DFT results

orthorhombic Co₁₂Ti₃Ta [Immm, orthorhombic] was studied in PBEsol, where its mixing energy relative to TiCo₃ and TaCo₃ in the I4/mmm structure equals 2.197 meV/atom, its Poisson's ratio (Voigt–Reuss–Hill average) equals 0.320, its polycrystalline P-wave velocity equals 5.952 km s⁻¹, its speed of sound (shear waves, polycrystal) equals 3.065 km s⁻¹ and its Debye temperature derived from elastic moduli equals 453.6 K.
tetragonal AlPtY₂(1 1 0) [P4/mmm, tetragonal] (5.0 Å film) was studied in r2SCAN, where its nearest-neighbor distance averaged over all atoms equals 2.873 Å, its vertical distance between the film's topmost and bottommost nuclei equals 2.717 Å and its min. internuclear distance equals 2.797 Å.
Within N12, a neutral Al vacancy (next to 4 Al, 2 B and 8 Ru) in Ru4Al3B2 [P4/mmm] (36-atom cell, from the pure elements) (remark: doubtful: it includes the strain energy of another functional's geometry) is found to have a defect formation energy of 3.41 eV.
The (10-10) surface of AgF [P63/mmc] (7.9 Å film) was studied in LDA, where its N(E) within ~0.2 eV of EF equals 0.217 states/eV per atom.
trigonal Al₄Fe₃Mn₂ [P-3m1, trigonal] was studied in PBEsol+DMFT, where its max. long-lived d moment (PM state) equals 1.862 μB, its maximum equal-time d-shell moment equals 2.510 μB and its quasiparticle mass enhancement equals 3.395.
Within HSE06, orthorhombic SnAg₂STe₂ [Cmc2₁, orthorhombic] is found to have a theoretical VBM–CBM gap of 0.68 eV.
The Ca_{K} defect in tetragonal AuKH₃ [I4/mmm, tetragonal] (1 in 8) was studied in mBEEF (remark: doubtful), where its cell spin magnetic moment equals 0.385 μB and its largest local magnetic moment (spin contribution) equals 0.019 μB.
tetragonal SnNiHf₄(1 0 1) [P4/mcc, tetragonal] (8.4 Å film) was studied in r2SCAN, where its workfunction equals 3.73 eV.